Calculated properties

Li6NCl3 (space group P-3m1), (11-20) facet, 7.2 Å film
functional: DFT-PBEsol
surface formation energy: 0.5 J/m2

TiGeO4 (space group C2/m), (110) facet, 7.0 Å film
functional: HISS
remark: doubtful: it includes the strain energy of another functional's geometry
surface formation energy: 0.7 J/m2

Nb4W3 (space group Cm), (010) surface, 8.0 Å film
functional: PET-OMAD-S (machine-learned potential)
surface formation energy: 3.2 J/m2

ZrGe (space group Cmcm), (010) facet, 5.0 Å film
functional: PET-MAD-S 1.6 (machine-learned potential)
surface formation energy: 1.5 J/m2